Simulation summary

We ran PBE+D3(BJ) on the point defect Cl_S (next to 3 Mo) in trigonal TaMoS2Se2 in P3m1 (doped at 1 in 8, biaxially strained by -1.5% in the (0001) plane) and found that its substitution energy is 0.60 eV.
When the (11-20) surface of hexagonal MnBi (manganese bismuthide) in P6_3/mmc (8.3 Å thick film) is calculated with LDA, the surface energy is 1.04 J/m².